Computed values

Calculations on an O atom (bonded to 3 In and 1 Zn at 1.97 to 2.27 Å) in amorphous InGaZnO4 of low density (5.53 g/cm³) (defect-free, quenched sample 3) with LAK on r2SCAN geometries (remark: such values missed their lab check; a learned potential made the glass) yield a ¹⁷O NMR quadrupolar coupling parameter C_Q of 1.33 MHz.

Calculations on the reaction O-W(NtBu)2(NMe2)* + H2O → O-W(NtBu)2(OH)* + HNMe2 (co-reactant's ligand exchange; following O-H* + W(NtBu)2(NMe2)2 → O-W(NtBu)2(NMe2)* + HNMe2; the grafted W is bonded to one O of the surface) on hydroxylated (101) surface of α-cristobalite SiO2, 4.9 OH nm⁻², all single silanols (1.63 nm² surface cell) with r2SCAN+rVV10 yield a d(W-O) of the new bond, product of 1.99 Å and a d(H-O) of the new bond, product of 0.96 Å.